DFT (r2SCAN) run on barium gallium germanide BaGaGe in P-6m2, hexagonal finished: volume = 27.7 Å³/atom
r²SCAN+U run on magnesium indium chromium fluoride MgIn2CrF6 in I4/mmm, tetragonal finished: volume = 14.2 Å³/atom
DFT (r2SCAN) run on silver bismuth tantalum oxide AgBi2TaO6 in P2_1/c, monoclinic finished: volume = 14.8 Å³/atom
DFT (r2SCAN) run on Mg14HfBi intermetallic in P-6m2, hexagonal finished: volume = 22.8 Å³/atom